Computed values

Crystal	Symmetry	Case	Theory	Remark	Result
manganese substituting for nickel at the Σ5 (310)[001] symmetric tilt grain boundary in fluorite NiSi2	-	substitutional at the most open Ni site, one solute per 0.92 nm²	DFT-r2SCAN	not checked against measurements	solute segregation energy, referenced to a substitutional site in bulk NiSi2 (negative values favour segregation) 0.83 eV
cubic Sc2O3	Ia-3	N on O's site next to a vacancy of Sc, charge +4, C1 symmetry	RPBE at r²SCAN's lattice	-	mean separation of the defect's nitrogen atom from 2 neighbouring oxygen atoms 1.250 Å